GeS2Br6F6 [P-3]
functional: r2SCAN+D4
density: 3.50 g/cc
decomposition energy (negative if stable): 107 meV atom⁻¹

GaTeCl [P3m1]
functional: r2SCAN+D4
density: 4.17 g/cc
measured: GaTeCl (phase not stated): density 4.17 g/cm³

SnY3 [P63/mmc, hexagonal]
functional: PBE
density: 5.61 g/cc
decomposition energy (negative if stable): 108 meV atom⁻¹
cohesive energy: 4.34 eV atom⁻¹
density of states at the Fermi energy: 1.39 per eV per atom

(C4H8O2)(Cl2) [C2/m, monoclinic]
functional: r2SCAN+D4
density: 1.63 g/cc
decomposition energy (negative if stable): 315 meV atom⁻¹

alpha-P4S4
functional: r2SCAN+D4
density: 2.24 g/cc
decomposition energy (negative if stable): 26 meV atom⁻¹
measured: density 2.22 g/cm³ (α)

Na7Re2N7 [P-1], no spin
functional: r2SCAN
density: 3.69 g/cc
cohesive energy: 3.86 eV atom⁻¹

PbFeVO5 [C2/c]
functional: r2SCAN+U
density: 6.09 g/cc

FeHPO3 [Pnma, orthorhombic]
functional: r2SCAN+U
density: 3.80 g/cc
decomposition energy (negative if stable): 15 meV atom⁻¹

LaSrO2I [Cmcm, orthorhombic]
functional: PBE
density: 5.08 g/cc
cohesive energy: 5.50 eV atom⁻¹

Al2NiFe [Fm-3m, cubic]
functional: r2SCAN
density: 5.91 g/cc
decomposition energy (negative if stable): 36 meV atom⁻¹
cohesive energy: 4.57 eV atom⁻¹
density of states at the Fermi energy: 0.31 per eV per atom

NiCdF4 [P2/c, monoclinic]
functional: r2SCAN+U
density: 5.35 g/cc
decomposition energy (negative if stable): 32 meV atom⁻¹

γ-Be2BO3F
functional: r2SCAN
density: 2.24 g/cc
decomposition energy (negative if stable): -73 meV atom⁻¹
cohesive energy: 6.32 eV atom⁻¹

FeAgKTe2 [I-4m2, tetragonal]
functional: r2SCAN
density: 5.18 g/cc
decomposition energy (negative if stable): 75 meV atom⁻¹
cohesive energy: 3.03 eV atom⁻¹

V11Rb6O28 [Cm, monoclinic]
functional: r2SCAN+U
density: 3.59 g/cc
decomposition energy (negative if stable): 39 meV atom⁻¹

FeCo2S6 [Pnnm, orthorhombic]
functional: PBE
density: 4.80 g/cc
decomposition energy (negative if stable): 24 meV atom⁻¹
cohesive energy: 4.11 eV atom⁻¹
density of states at the Fermi energy: 0.35 per eV per atom

HgSe [P42/m]
functional: r2SCAN+rVV10
density: 7.73 g/cc
decomposition energy (negative if stable): 59 meV atom⁻¹
cohesive energy: 1.92 eV atom⁻¹
measured: HgSe (F-43m): density 8.25 g/cm³ (300 K), cohesive energy 344 kJ/mol, or 1.78 eV per atom (heats of formation)